| Formula | Symmetry | Case | Functional | Remark | Result | lab value |
|---|---|---|---|---|---|---|
| B2 Eu1 Ir3 | #191 | - | DFT-HSE06 | - | lowest optical phonon at the zone centre (negative if imaginary) 96.89 cm⁻¹ | - |
| La2 Rh3 Zn1 | #166 | - | AM05+SOC | - | computed band gap 0.00 eV | - |
| Ba2 Ca6 La3 Sr1 | #107 | - | DFT-PBEsol | - | volume 42.5 Å³/atom | - |
| As1 Au1 O2 | #11 | biaxially strained by -1.6% in the (001) plane | DFT-r2SCAN | - | long-wavelength refractive index (mean over directions) 2.515 | - |
| Al3 In1 S6 | #8 | biaxially strained by +3% in the (001) plane | DFT-HSE06 | - | computed band gap 3.65 eV | - |
| Al1 Lu1 O3 | #11 | - | SCAN | doubtful: it includes the strain energy of another functional's geometry | formation energy -3.63 eV/atom | - |
| Al1 Pt1 Sr2 | #160 | - | DFT-r2SCAN | - | volume 34.1 Å³/atom | - |
| Cd1 Se4 Te1 Zn4 | #160 | biaxially strained by -1.6% in the (11-20) plane | DFT (LDA) | - | computed band gap 0.00 eV | - |
| Re1 S8 Sn2 Ti1 | #12 | - | DFT-PBEsol | - | formation energy -0.60 eV/atom | - |
| Co1 Ta2 | #140 | - | DFT-r2SCAN | - | resistivity times mean free path, ρλ (along c) 12.62 10⁻¹⁶ Ω m² | - |
| Ba1 Li2 O4 Ti1 | #121 | - | DFT-PBEsol | - | volume 13.0 Å³/atom | - |
| Ni1 P1 Te1 | #156 | - | BEEF-vdW | - | volume 19.2 Å³/atom | - |
| In4SbPBi2 | I-4 | +3% biaxial strain in the (001) plane | DFT-r2SCAN | - | energy relative to the unstrained cell 10.61 meV/atom; mean in-plane stress, positive in tension 1.610 GPa | - |
| La4 O1 | #221 | biaxially strained by -1.6% in the (110) plane | DFT-r2SCAN | - | computed band gap 0.00 eV | - |
| Au2 Cr1 O2 | #164 | - | WC | - | spin polarisation near the Fermi level 86.78 %; largest spin moment on one atom 2.365 μB | - |
| Hg1 Mg1 S2 | #166 | at a pressure of 6 GPa | DFT-HSE06 | - | computed smallest direct gap 2.699 eV | - |
| Ag2 Ge1 Te3 | #44 | - | PET-OMat-S (machine-learned potential) | - | volume 32.3 Å³/atom | - |
| Ag1 Hf1 Zr4 | #123 | - | DFT-PBEsol | - | elastic constant C33 141.7 GPa; elastic constant C44 57.31 GPa; Poisson's ratio (Hill average) 0.338; longitudinal speed of sound in a polycrystal 4.266 km/s; transverse speed of sound in a polycrystal 2.109 km/s; elastic Debye temperature 254.9 K | - |
| C1 Mo1 N1 Ti1 | #166 | with the lattice vectors of TiNbCN | HISS+SOC | - | density of states within about 0.2 eV of the Fermi level 0.422 states/eV per atom | - |
| Mo2 Re1 S1 Se5 | #8 | biaxially strained by -2.4% in the (001) plane | DFT (LDA) | - | density of states within about 0.2 eV of the Fermi level 0.420 states/eV per atom | - |
| Cd4 Mg1 Se2 Te3 | #160 | at a pressure of 6 GPa | DFT-HSE06 | - | computed smallest direct gap 1.389 eV | - |
| Fe3Si | Fm-3m | -2.4% uniaxial strain along [110] | DFT-r2SCAN | - | net magnetic moment 1.69 μB/atom | unstrained Fe3Si (D0_3, Fm-3m): saturation moment per atom = 1.27 μB (6.5 K, bulk, prepared at 800 C) |
| Al2 Ge1 Ru2 | #164 | - | BEEF-vdW | - | density of states within about 0.2 eV of the Fermi level 0.530 states/eV per atom | - |
| Ge3 Pb1 Si2 | #156 | - | DFT-HSE06 | - | elastic constant C33 146.9 GPa; elastic constant C44 34.57 GPa; Poisson's ratio (Hill average) 0.246; longitudinal speed of sound in a polycrystal 4.661 km/s; transverse speed of sound in a polycrystal 2.705 km/s; elastic Debye temperature 308.3 K | - |